First-principles data

DFT-HSE06 predicts that EuY17Ga5SiO36 [Cm] has a calculated energy gap of 1.28 eV. DFT-r2SCAN predicts that Ca17CuMo5ReO36 [P1] has a volume of 13.8 Å^3/atom. DFT-r2SCAN gives Na2ZnGeTe4 [I-4] a volume of 33.6 Å^3/atom. DFT-HSE06 gives Ba2SrTeO6 [I4/m] a calculated energy gap of 5.42 eV.